Simulation summary

r²SCAN gives Ba1 Si4 Sr1 (Pnma) a mean on-site interatomic force constant (IFC) for Ba of 67 N/m, a mean on-site interatomic force constant (IFC) for Sr of 41 N/m and a mean on-site interatomic force constant (IFC) for Si of 133 N/m.